DFT results

Formula, Symmetry, System, Method, Directionally averaged hole effective mass (harmonic mean) [m_0]
NaNCO, R3m, under 2.5 GPa, LDA, 2.122